With CCSD(T)//ωB97X-D3(BJ), we obtain for the gas-phase ion-pair formation e⁻ + Me2S2 → SMe⁺ (rearranged) + SMe⁻ + e⁻ (parent molecule: dimethyl disulfide) (remark: not checked against measurements) a thermochemical threshold energy at 0 K of 8.76 eV. Calculations on the gas-phase dissociative electron attachment e⁻ + Ti(CH2tBu)Cl3 → Ti(CH2tBu)Cl2⁻ (rearranged) + Cl with B2GP-PLYP-D3(BJ)//ωB97X-D3(BJ) (remark: not checked against measurements) yield a thermochemical threshold energy at 0 K of 2.86 eV. With PBE0-D3(BJ)//ωB97X-D3(BJ), we obtain for the gas-phase ion-pair formation e⁻ + Mo(NtBu)2(NMe2)2 → Mo(NtBu)2(NMe2)⁻ + NMe2⁺ (rearranged) + e⁻ (remark: not checked against measurements) a thermochemical threshold energy at 0 K of 8.02 eV. Calculations on the isolated-molecule reaction SbCl3(thf) + e⁻ → [SbCl2(thf)]⁺ + Cl + 2 e⁻ (thf: tetrahydrofuran) with PBE0-D3(BJ)//ωB97X-D3(BJ) (remark: not checked against measurements) yield a thermochemical threshold energy at 0 K of 9.84 eV. With CCSD(T)//ωB97X-D3(BJ), we obtain for the gas-phase ion-pair formation e⁻ + ZnCpCl → ZnCp⁺ + Cl⁻ + e⁻ (remark: not checked against measurements) a thermochemical threshold energy at 0 K of 8.37 eV. With ωB97M-V//ωB97X-D3(BJ), we obtain for the gas-phase dissociative ionization e⁻ + CoCp(CO)(OH2) → CoCp(OH2) + CO⁺ + 2 e⁻ (remark: not checked against measurements; a ground state's spin is unsure) a thermochemical threshold energy at 0 K of 15.46 eV. With ωB97M-V//ωB97X-D3(BJ), we obtain for the gas-phase ion-pair formation e⁻ + SbCl2(SMe) → SbCl2⁻ + SMe⁺ (rearranged) + e⁻ (remark: not checked against measurements; a ground state's spin is unsure) a thermochemical threshold energy at 0 K of 8.47 eV. With r2SCAN-D4//ωB97X-D3(BJ), we obtain for the gas-phase dissociative ionization e⁻ + V(tBu)Cl3 → V(tBu)Cl2⁺ + Cl + 2 e⁻ (remark: not checked against measurements) a thermochemical threshold energy at 0 K of 11.30 eV. With B2GP-PLYP-D3(BJ)//ωB97X-D3(BJ), we obtain for the gas-phase ion-pair formation e⁻ + SbCl2(OtBu) → SbCl2⁻ + OtBu⁺ (rearranged) + e⁻ (remark: not checked against measurements; a ground state's spin is unsure) a thermochemical threshold energy at 0 K of 7.20 eV. Calculations on the gas-phase dissociative electron attachment e⁻ + SePhCl → SePh + Cl⁻ with B2GP-PLYP-D3(BJ)//ωB97X-D3(BJ) (remark: not checked against measurements) yield a thermochemical threshold energy at 0 K of -1.03 eV. With CCSD(T)//ωB97X-D3(BJ), we obtain for the gas-phase dissociative ionization e⁻ + Zn(SMe)2 → Zn(SMe) + SMe⁺ (rearranged) + 2 e⁻ (remark: not checked against measurements) a thermochemical threshold energy at 0 K of 11.26 eV. Calculations on gas-phase dissociative attachment (e + SiF3(OAc) → OAc⁻ + SiF3) with CCSD(T)//ωB97X-D3(BJ) (remark: not checked against measurements) yield a thermochemical threshold energy at 0 K of 2.24 eV. Calculations on the gas-phase dissociative electron attachment e⁻ + CoCp(C2H4) → CoCp⁻ + C2H4 with CCSD(T)//ωB97X-D3(BJ) (remark: not checked against measurements; spin-contaminated; a structure keeps a stray imaginary mode) yield a thermochemical threshold energy at 0 K of 1.04 eV. Calculations on the gas-phase ion-pair formation e⁻ + CrCp(CO)(NO) → CrCp(CO)⁺ + NO⁻ + e⁻ with ωB97M-V//ωB97X-D3(BJ) (remark: not checked against measurements; spin-contaminated) yield a thermochemical threshold energy at 0 K of 8.34 eV. Calculations on the gas-phase dissociative electron attachment e⁻ + Y(NH2)(OEt)2 → Y(OEt)2 + NH2⁻ with CCSD(T)//ωB97X-D3(BJ) (remark: not checked against measurements) yield a thermochemical threshold energy at 0 K of 3.31 eV. With B2GP-PLYP-D3(BJ)//ωB97X-D3(BJ), we obtain for the gas-phase dissociative electron attachment e⁻ + P(NH2)(NHtBu)2 → P(NHtBu)2⁻ + NH2 (remark: not checked against measurements) a thermochemical threshold energy at 0 K of 2.79 eV. With CCSD(T)//ωB97X-D3(BJ), we obtain for the gas-phase ion-pair formation e⁻ + LaCl2(NEt2) → LaCl2⁻ + NEt2⁺ (rearranged) + e⁻ (remark: not checked against measurements) a thermochemical threshold energy at 0 K of 7.50 eV. With ωB97M-V//ωB97X-D3(BJ), we obtain for the gas-phase dissociative ionization e⁻ + V(NtBu)Br3 → VBr3 + NtBu⁺ (rearranged) + 2 e⁻ (remark: not checked against measurements; the double hybrid and the other functionals disagree) a thermochemical threshold energy at 0 K of 9.51 eV. With r2SCAN-D4//ωB97X-D3(BJ), we obtain for the gas-phase dissociative ionization e⁻ + Ir(iPr-amd)(C2H4) → Ir(iPr-amd) + C2H4⁺ + 2 e⁻ (iPr-amd: N,N'-diisopropylacetamidinato) (remark: not checked against measurements) a thermochemical threshold energy at 0 K of 12.88 eV. With PBE0-D3(BJ)//ωB97X-D3(BJ), we obtain for the gas-phase dissociative electron attachment e⁻ + SbCl2(OSiMe3) → SbCl2⁻ + OSiMe3 (remark: not checked against measurements; a ground state's spin is unsure) a thermochemical threshold energy at 0 K of 1.93 eV. With B2GP-PLYP-D3(BJ)//ωB97X-D3(BJ), we obtain for the gas-phase ion-pair formation e⁻ + SeH(NEt2) → Se(NEt2)⁺ + H⁻ + e⁻ (remark: not checked against measurements) a thermochemical threshold energy at 0 K of 9.50 eV. With r2SCAN-D4//ωB97X-D3(BJ), we obtain for the gas-phase dissociative ionization e⁻ + SnCl3(hfac) → SnCl2(hfac)⁺ + Cl + 2 e⁻ (hfac: hexafluoroacetylacetonato) (remark: not checked against measurements) a thermochemical threshold energy at 0 K of 10.95 eV. With CCSD(T)//ωB97X-D3(BJ), we obtain for the gas-phase dissociative electron attachment e⁻ + MoOCl(NEtMe) → MoOCl⁻ + NEtMe (remark: not checked against measurements; some of this molecule's thresholds have a large triples correction; a ground state's spin is unsure) a thermochemical threshold energy at 0 K of 1.93 eV. With CCSD(T)//ωB97X-D3(BJ), we obtain for the gas-phase ion-pair formation e⁻ + VCp(OH) → VCp⁺ + OH⁻ + e⁻ (remark: not checked against measurements) a thermochemical threshold energy at 0 K of 9.46 eV. Calculations on the gas-phase dissociative electron attachment e⁻ + Al(CH2tBu)Cl2 → AlCl2 + CH2tBu⁻ with CCSD(T)//ωB97X-D3(BJ) (remark: not checked against measurements) yield a thermochemical threshold energy at 0 K of 3.31 eV. With ωB97M-V//ωB97X-D3(BJ), we obtain for the gas-phase dissociative ionization e⁻ + Fe(CO)3(thf) → Fe(CO)2(thf) + CO⁺ + 2 e⁻ (thf: tetrahydrofuran) (remark: not checked against measurements; spin-contaminated) a thermochemical threshold energy at 0 K of 15.51 eV. With CCSD(T)//ωB97X-D3(BJ), we obtain for the gas-phase EI fragmentation pathway W(CO)3(NH3) + e⁻ → [W(CO)2(NH3)]⁺ + CO + 2e⁻ (remark: not checked against measurements; a large triples correction) a thermochemical threshold energy at 0 K of 9.36 eV. Calculations on the gas-phase ion-pair formation e⁻ + As(NMe2)2 → As(NMe2)⁻ + NMe2⁺ (rearranged) + e⁻ with B2GP-PLYP-D3(BJ)//ωB97X-D3(BJ) (remark: not checked against measurements) yield a thermochemical threshold energy at 0 K of 7.30 eV. Calculations on the gas-phase dissociative electron attachment e⁻ + CoEt(CO)4 → Co(CO)4⁻ + C2H5 with ωB97M-V//ωB97X-D3(BJ) (remark: not checked against measurements; far from the other functionals; the double hybrid and the other functionals disagree) yield a thermochemical threshold energy at 0 K of -0.81 eV. Calculations on the gas-phase ion-pair formation e⁻ + GeMe3(OMe) → GeMe3⁺ + OCH3⁻ + e⁻ with CCSD(T)//ωB97X-D3(BJ) (remark: not checked against measurements) yield a thermochemical threshold energy at 0 K of 8.92 eV. Calculations on the gas-phase ion-pair formation e⁻ + Co(EtCp)F → CoF⁻ + EtCp⁺ + e⁻ with r2SCAN-D4//ωB97X-D3(BJ) (remark: not checked against measurements; a ground state's spin is unsure) yield a thermochemical threshold energy at 0 K of 9.76 eV. Calculations on the gas-phase dissociative ionization e⁻ + AsMe2(NiPr2) → AsMe(NiPr2)⁺ + CH3 + 2 e⁻ with PBE0-D3(BJ)//ωB97X-D3(BJ) (remark: not checked against measurements) yield a thermochemical threshold energy at 0 K of 8.65 eV.